Computed values

We ran r²SCAN+rVV10 on a surface Co atom (bonded to H and 7 Si; 0.6 Å below the adsorbate-free surface's top heavy atom) beside reacted SiH2(NEt2)2 (split into C8H21N2Si (on Co and Si) and H (on Co)) on CoSi$_2$(111) without adsorbates, its outer trilayer consisting of one Co plane between two Si planes (surface coverage 0.91 nm⁻²) (remark: other products may be lower) and found that its length of the Co–H bond is 1.57 Å, its smallest bond length d(Co–Si) is 2.26 Å and its longest Co–Si bond length is 2.36 Å.